Calculated properties

r2SCAN+rVV10 gives C8H16Cl2CuHg2N8 [P-1] a K0 of 14 GPa.